Task: estimate the rev-vdW-DF2 result for SiH2Cl2 adsorbed on Si-terminated MnP-type RhSi(011) (axes b < a < c) precovered with 20.2 Rh per nm² (1.58 nm² cell) (remark: an adsorbed state may be short-lived; it may split as it lands).
Answer: d(Cl_ads–Rh_surf), shortest 2.45 Å, d(Cl–Si) in the adsorbate 2.09 Å and d(Si–H) in the adsorbate 1.48 Å